First-principles data

formula; space group; method; result
Y3Bi2Te; No. 71; r2SCAN+rVV10; "elastic stiffness C44 24.5 GPa; elastic stiffness C55 68.3 GPa; elastic stiffness C66 24.7 GPa"
MgAg2; No. 63; r2SCAN; "elastic stiffness C11 106 GPa; elastic stiffness C12 86.2 GPa; elastic stiffness C13 53.4 GPa; elastic stiffness C22 119 GPa; elastic stiffness C23 40.1 GPa; elastic stiffness C33 146 GPa"
Lu3TaO7; No. 2; r2SCAN; "elastic stiffness C24 4.0 GPa; elastic stiffness C25 2.5 GPa; elastic stiffness C26 25.2 GPa; elastic stiffness C34 26.0 GPa; elastic stiffness C35 -23.7 GPa; elastic stiffness C36 14.7 GPa"
Bi2O3 (bismuth oxide); No. 14; r2SCAN; "elastic stiffness C11 43.2 GPa; elastic stiffness C12 15.1 GPa; elastic stiffness C13 24.3 GPa; elastic stiffness C22 105 GPa; elastic stiffness C23 34.7 GPa; elastic stiffness C33 64.4 GPa"